Calculations on a Ga dangling bond (backed by three As) with added OH near the interface of Al2O3 on In0.5Ga0.5As(110) (1.1 Å beneath interface 1 in In0.5Ga0.5As, upper (110) In0.5Ga0.5As–Al2O3 interface) with HISS (remark: one site in one model; the site was built around H, so may be tight; a lower structure may be missing; the passivant also bonds to other atoms; not checked against measurements) yield an OH-radical binding energy (bound if >0), q = 0 before and after binding of 4.70 eV, a binding energy (bound if positive) w.r.t. the free OH radical, p-type limit with EF at the VBM of In0.5Ga0.5As of 3.53 eV, a ΔEb (positive if bound) vs. free •OH, EF = (E_VBM + E_CBM)/2 of In0.5Ga0.5As of 3.95 eV and an E_bind (> 0 for bound) with respect to free OH•, EF at CBM(In0.5Ga0.5As) of 4.36 eV. Calculations on a Ga dangling bond with three N back-bonds and added OH near the SiO2 interface on the polar faces of Al0.25Ga0.75N (depth 0.5 Å in Al0.25Ga0.75N from interface 1 between metal-polar (0001) Al0.25Ga0.75N and SiO2) with DFT-r2SCAN (remark: one site in one model; the site was built around H, so may be tight; a lower structure may be missing; the passivant also bonds to other atoms; not checked against measurements) yield an OH-radical binding energy (bound if >0), q = 0 before and after binding of 5.41 eV, a binding energy (bound if positive) w.r.t. the free OH radical, p-type limit with EF at the VBM of Al0.25Ga0.75N of 2.96 eV, a ΔEb (positive if bound) vs. free •OH, EF = (E_VBM + E_CBM)/2 of Al0.25Ga0.75N of 4.40 eV and an E_bind (> 0 for bound) with respect to free OH•, EF at CBM(Al0.25Ga0.75N) of 5.41 eV.